First-principles data

r²SCAN+rVV10 gives Zn/Cu(111) surface alloy with 0.25 ML Zn in the top layer (remark: the added element's arrangement is assumed) an E_vac − EF of 4.82 eV.